{"compound": "LaLuAl2O6", "space_group": "R32, no. 155", "system": "-1.2% biaxial strain in the (0001) plane", "method": "MACE-MPA-0 (machine-learned potential)", "volume [Å³ per atom]": 10.4}
{"compound": "Cd3SiGe2N6", "space_group": "C2/m, no. 12", "system": "on the lattice of Zn3SiGe2N6", "method": "r2SCAN", "mean distance to the nearest neighbour [Å]": 1.994, "mean distance from the Cd site to its 6 nearest neighbours [Å]": 2.276}
{"compound": "Zr2P2ClBr", "system": "atomically thin sheet, +1% biaxial strain in its plane", "method": "r2SCAN", "calculated band gap [eV]": 0.40}
{"compound": "Ni2InSb", "space_group": "Pmn21, no. 31", "system": "+1.5% uniaxial strain along [010], other dimensions held", "method": "PBE", "density of states within about 0.2 eV of the Fermi level [states/eV per atom]": 0.400}